Calculated properties

KYTe<sub>2</sub> (R-3m), (0001) facet by r2SCAN+rVV10 -> γ<sub>surf</sub> 0.52 J/m^2
ZnIn<sub>4</sub>Al<sub>2</sub>SiP<sub>8</sub> (P2), (10-1) facet by r2SCAN+rVV10 (remark: may be polar) -> γ<sub>surf</sub> 1.00 J/m^2
NaIrSeS (P3m1), (0001) facet by r2SCAN+rVV10 (remark: may be polar) -> γ<sub>surf</sub> 0.79 J/m^2
SiB6CP6 (R3m), (0001) surface by r2SCAN+rVV10 (remark: may be polar) -> γ<sub>surf</sub> 2.63 J/m^2